Computed values

Calculations on Ti2PdFeZn2In2 (P-4m2) with PBEsol yield a formation energy from the elements of -0.2 eV per atom.

With PBEsol+D3(BJ)-ATM, we obtain for the Cu-Pd-Sn compound CuPd2Sn (Fm-3m) a formation energy from the elements of -0.5 eV per atom.